First-principles data

Calculations on MnSmSbO in P4/nmm with r2SCAN yield a shear modulus of 37 GPa and an E of 95 GPa.
Calculations on Sr2Sb in R-3m with vdW-DF3-opt2 yield a formation energy of -0.71 eV atom⁻¹.
Calculations on β-Al9Mn3Si with r2SCAN yield a square root of the Fermi-surface average of v_F² of 4.26 10⁵ m/s.
Calculations on Li24Nb7TcO32 in Cm with r2SCAN yield a formation energy of -2.55 eV atom⁻¹.
Calculations on DyTlS2 in R-3m with r2SCAN+rVV10 yield a shear modulus of 31 GPa and an E of 77 GPa.
Calculations on GaPd2Ca2 in C2/c with r2SCAN yield a V/N of 21.3 Å³/atom.
Calculations on BiCoO3 in Pnma with r2SCAN+U yield a formation energy of -1.21 eV atom⁻¹.
With r2SCANh, we obtain for Ag8Zn16GaAl7O32 in I-42m a V/N of 12.1 Å³/atom.
Calculations on GaNaP in C2/m with r2SCAN+rVV10 yield a K0 of 49 GPa.
With r2SCAN, we obtain for SmP3O9 in C222_1 a V/N of 13.2 Å³/atom.
Experiment gives SnTe (Fm-3m) a band gap of 0.18 eV. Calculations on NaCl-type SnTe with HSE06 yield a calculated energy band gap of 0.17 eV.
With r2SCAN+rVV10, we obtain for InBi3Te6 in R3m a mass density of 7.31 g/cm³, a decomposition energy (negative if stable) of 12 meV atom⁻¹ and an E_coh of 2.80 eV atom⁻¹.